First-principles data

* C2TaZr (R-3m): r2SCAN meta-GGA ΔE_f -0.90 eV/atom
* BaCu2Sr3 (C2/m): r2SCAN+rVV10 ΔE_f -0.01 eV/atom
* BiGe4Te5 (Immm): r2SCAN+rVV10 ΔE_f 0.00 eV/atom
* Fe2O8Sr3 (C2/m): r2SCAN meta-GGA ΔE_f -2.19 eV/atom
* N2Sc3 (P-3m1): r2SCAN meta-GGA ΔE_f -1.75 eV/atom
* Sr2V0.733Ir0.267O4 (I4/mmm), substitutionally disordered alloy: r2SCAN+U (remark: One of its two starts of the spins gave no result, and may have been far lower, so its energies are only upper limits) ΔE_f -2.82 eV/atom
* BaMn4O8 (I4/m): r2SCAN meta-GGA ΔE_f -2.23 eV/atom
* Ta2V0.667Ni0.333O6 (P42/mnm), substitutionally disordered alloy: r2SCAN+U ΔE_f -2.95 eV/atom
* SrxBa1−xCu2Ga (x = 0.75) (R-3m), substitutionally disordered alloy: r2SCAN meta-GGA ΔE_f -0.27 eV/atom
* SnSbSe2Br (P21/m): r2SCAN+rVV10 ΔE_f -0.44 eV/atom
* Cr3Ge0.25Ir0.75 (Pm-3n), substitutionally disordered alloy: r2SCAN meta-GGA ΔE_f -0.03 eV/atom
* N2Sr2Zn (I4/mmm): r2SCAN meta-GGA ΔE_f -0.72 eV/atom
* AgCd2GaTe4 (I-42m): r2SCAN+rVV10 ΔE_f -0.40 eV/atom
* PbxCr1−xTe (x = 0.633) (Fm-3m), substitutionally disordered alloy: r2SCAN+rVV10 ΔE_f -0.36 eV/atom
* GexCr1−xTe (x = 0.633) (R3m), substitutionally disordered alloy: r2SCAN+rVV10 ΔE_f -0.12 eV/atom
* W0.238Mo0.762S2 (P63/mmc), random alloy: r2SCAN+rVV10 ΔE_f -0.97 eV/atom
* CuAl(Te1−xSx)2 (x = 0.625) (I-42d), substitutionally disordered alloy: r2SCAN+rVV10 ΔE_f -0.70 eV/atom
* BaO21V8 (P-1): r2SCAN meta-GGA ΔE_f -2.58 eV/atom
* AgGaSSe (I-42d), substitutionally disordered alloy: r2SCAN meta-GGA ΔE_f -0.58 eV/atom
* CdSnxSi1−xP2 (x = 0.733) (I-42d), substitutionally disordered alloy: r2SCAN+rVV10 ΔE_f -0.18 eV/atom
* Mo3Sb2V3 (R32): r2SCAN meta-GGA ΔE_f -0.16 eV/atom
* Cu3As0.625Sb0.375Se4 (I-42m), substitutionally disordered alloy: r2SCAN meta-GGA ΔE_f -0.21 eV/atom
* Ca4O6Ru (R-3c): r2SCAN meta-GGA ΔE_f -2.68 eV/atom
* Br2Ca2O2 (C2/m): r2SCAN+rVV10 ΔE_f -2.24 eV/atom
* Br2O2Pb2Sr (C2/m): r2SCAN+rVV10 ΔE_f -1.77 eV/atom
* Ca3GeO0.75N0.25 (Pm-3m), substitutionally disordered alloy: r2SCAN meta-GGA ΔE_f -1.54 eV/atom
* O9Ti5 (P-1): r2SCAN meta-GGA ΔE_f -3.28 eV/atom; vs measured: formation enthalpy = -4319.5 kJ/mol (298 K)
* Pd2Te3 (P-3m1): r2SCAN+rVV10 ΔE_f -0.35 eV/atom
* MgxMn1−xTe (x = 0.625) (P63mc), substitutionally disordered alloy: r2SCAN+rVV10 ΔE_f -0.84 eV/atom
* MoxMn1−xO2 (x = 0.75) (P42/mnm), substitutionally disordered alloy: r2SCAN+U ΔE_f -2.02 eV/atom
* IrSeSi (P21/c): r2SCAN meta-GGA ΔE_f -0.65 eV/atom
* MgxZn1−xV2O6 (x = 0.857) (C2/m), substitutionally disordered alloy: r2SCAN meta-GGA ΔE_f -2.62 eV/atom